Tl2Pt2O7 (Fd-3m), at 300 K by DFT-r2SCAN => Λ_median of heat-carrying phonons 91 nm, κ-weighted median phonon speed 2.7 km/s, τ_median of heat-conducting phonons 38 ps
Dy2O2S (P-3m1), at 600 K by DFT-r2SCAN => Λ_median of heat-carrying phonons 28 nm, κ-weighted median phonon speed 2.6 km/s, τ_median of heat-conducting phonons 10 ps